First-principles data

According to RPBE//rev-vdW-DF2, the reaction Hacac* → acac* + H* on Ir(100) (Hacac: acetylacetone (enol), acac: acetylacetonate) (remark: not checked against measurements) has a reaction energy (each species adsorbed separately) of -0.16 eV. According to RPBE//rev-vdW-DF2, the reaction SiF4* → SiF3* + F* on Si-terminated NbSi2(10-12) precovered with 5.2 Cl per nm² (1.53 nm² cell) (remark: not checked against measurements) has a reaction energy (each species adsorbed separately) of -0.20 eV.